First-principles data

formula & symmetry & system & method & work function φ [eV] \\
\hline
YMoC2 & Pnma & (100) surface, ending in C over C and YMo & r²SCAN & 4.09 \\